First-principles data

At the DFT-LDA level, MgHg2S3 in Pmn21 shows an enthalpy of formation of -0.8 eV/atom.

At the DFT (PBE) level, ordered NbW0.75Mo0.25 in Pm (-4.5% (001) biaxial strain) shows an atomic volume of 16 A^3/atom.

According to MACE-MPA-0 (machine-learned potential), Mg3Zr3Tl2 in Amm2 has a lowest zone-center optical phonon frequency (negative if imaginary) of 55.23 cm⁻¹.

At the MACE-MPA-0 (machine-learned potential) level, L12 ScGa3 in Pm-3m shows an incompressibility of 84 GPa.

According to DFT (PBEsol), ordered SnS0.5Se1.5 in C2 has an enthalpy of formation of -0.3 eV/atom.

At the SevenNet-l3i5 (machine-learned potential) level, double perovskite ScPb2SbO6 (remark: without LO-TO splitting) shows a highest-frequency Γ mode without LO–TO splitting of 764 cm⁻¹.

At the DFT (PBEsol) level, Cr5B3 in I4/mcm shows a mean density of states in a window of roughly ±0.4 eV centred on EF of 0.779 states/eV per atom.

At the DFT (PBE) level, a nanosheet of ordered Hf0.5Zr0.5BiBr shows a work function φ of 4.3 eV.

At the r2SCAN meta-GGA level, VCuBr2F in P2/m shows a lattice constant a of 4.023 Å, a b lattice parameter of 3.647 Å, a lattice parameter c of 7.161 Å, a density of 4.762 g/cc, a mean NN distance of 2.333 Å and a conventional-cell β of 103.2 degrees.

At the DFT (PBEsol) level, beta-Si3N4 in P63/m (+2% biaxial strain in the (0001) plane) shows a me* of 0.81 m_e. Measurements on Si3N4 (amorphous) find an electron mass of 0.5 m_e (film, approximate value).

At the DFT (PBE) level, TaNbFe4In2 in R-3m (+1.2% biaxial strain in the (0001) plane) (remark: doubtful) shows a mean density of states in a window of roughly ±0.2 eV centred on EF of 0.205 states/eV per atom.

According to TPSS, ordered NiGe0.25Si0.75 in P21/m has a mean density of states in a window of roughly ±0.4 eV centred on EF of 0.283 states/eV per atom.

At the DFT (PBEsol) level, K2TeO3 in P-3 (-3% (0001) biaxial strain) shows a static εr of 7.

According to PET-OMat-S (machine-learned potential), RuPtGeSi in P21 (remark: without LO-TO splitting) has a highest-frequency Γ mode without LO–TO splitting of 296 cm⁻¹.

At the DFT (PBE) level, Fe3Co2Ni in P2/m shows an enthalpy of formation of 0.0 eV/atom.

At the DFT (PBEsol) level, Pb3SnTi2O9 in Cmmm shows a lattice constant a of 5.617 Å, a b lattice parameter of 16.84 Å, a lattice parameter c of 3.983 Å, a density of 8.638 g/cc and a mean NN distance of 2.089 Å.

At the PET-OMat-S (machine-learned potential) level, Ta2CrC3 in P-3m1 (remark: without LO-TO splitting) shows a highest-frequency Γ mode without LO–TO splitting of 626 cm⁻¹.

According to r2SCAN meta-GGA, Pt5Rh3 in I4/mmm ((001) plane strained biaxially by +1%, remaining dimensions unchanged) has a mean density of states in a window of roughly ±0.2 eV centred on EF of 1.763 states/eV per atom, an energy relative to the unstrained structure of 5.321 meV atom⁻¹ and a direction-averaged in-plane stress σip (positive for tension) of 5.640 GPa.

At the HSEsol level, ordered TlGaS0.5Se1.5 in P3m1 (remark: doubtful: the step to a band edge, which was taken from another method's bands, may not hold here) shows a calculated minimum vertical band gap of 0.648 eV.

At the DFT (PBEsol) level, BaPbHf2O6 in Pmm2 (+1.6% uniaxial strain along [001]) shows an energy relative to the unstrained structure of 2.387 meV atom⁻¹ and a stress along the uniaxial loading direction (positive for tension) of 3.394 GPa.

According to MACE-MPA-0 (machine-learned potential), α-Sn2P2O7 in P21/c (-1% (001) biaxial strain) has an energy relative to the unstrained structure of 0.654 meV atom⁻¹ and a direction-averaged in-plane stress σip (positive for tension) of -0.643 GPa.

According to SevenNet-0 (machine-learned potential), Sr5Zr3Si8 in C2 has an atomic volume of 24 A^3/atom.

According to DFT (PBEsol), CaZn2Cu3 in Cmmm ([100] axis strained uniaxially by -3%) (remark: doubtful: the k-mesh, or the interpolation on it, may be too coarse) has a mean density of states in a window of roughly ±0.2 eV centred on EF of 0.459 states/eV per atom.

At the DFT (PBEsol) level, ZrCrN2 in P-6 (remark: doubtful) shows an atomic volume of 10 A^3/atom.

At the r2SCAN meta-GGA level, AgCoMnF6 in P321 shows a maximum spin magnetic moment on a single atom of 3.960 μ_B.

According to PET-OMat-S (machine-learned potential), InGaBSb3 in Cm has an atomic volume of 28 A^3/atom.

According to DFT (PBE), Cu3AsSe4 in I-42m (+1.5% uniaxial strain along [001], other dimensions held) has a mean density of states in a window of roughly ±0.2 eV centred on EF of 0.370 states/eV per atom.

According to PBE+U, ordered Rb0.5K0.5CoF3 in P4/mmm has a maximum spin magnetic moment on a single atom of 2.770 μ_B.

According to DFT (PBEsol), PdNi in R-3m has a magnetic moment per atom of 0.5 μ_B/atom.

According to rev-vdW-DF2, SnGeO2 in Cmc21 has a mh* (harmonic average over directions) of 1.010 m_e.

According to DFT (PBEsol), Si2As3PO14 in P1 (+1% biaxial strain in the (001) plane) has a me* of 0.49 m_e.

According to r2SCAN meta-GGA, a nanosheet of VS2 (strained +2.4% along both in-plane axes) (remark: doubtful: the cells may be in different spin or electronic states, so their differences needn't come from the stated change) has a magnetic moment per atom of 0.3 μ_B/atom.